According to r2SCAN, ZrTi3O8 (Pmmm, #47) has a hole mass (harmonic mean over directions) of 2.197 m_e.
At the PET-OMat-S (machine-learned potential) level, KW3O9 (P6mm) shows a volume of 14.6 Å³/atom.
According to r2SCAN+D3(BJ), a two-dimensional crystal of Bi3In2GaSe6Te3 (remark: doubtful) has an electron affinity of 4.20 eV.
At the PBEsol level, Cs2AuAlI6 (P4/mmm, #123) shows a density of states within about 0.2 eV of the Fermi level of 0.106 states/eV per atom.
At the PBE level, PtAgPb (Imma, #74) (shear strain of +1.5% between the [010] and [100] directions) shows a density of states within about 0.2 eV of the Fermi level of 0.657 states/eV per atom, an energy relative to the unstrained cell of 0.203 meV/atom and a shear stress of 0.209 GPa.
According to PBE+U, GdCu2Al10 (Cmcm, #63) has a volume of 16.7 Å³/atom.
According to r2SCAN, Pb2SnTiO6 (Fm-3m, #225) (pressure: 4.5 GPa) has a calculated band gap of 3.16 eV.
According to r2SCAN, CdZnGe4O10 (Amm2, #38) has a formation energy of -1.65 eV/atom.